* Hf<sub>2</sub>VRu<sub>3</sub> (No. 164): r²SCAN heat of formation -0.61 eV atom⁻¹
* Sb4Si2Te3 (P-3m1): r²SCAN+D4 heat of formation 0.01 eV atom⁻¹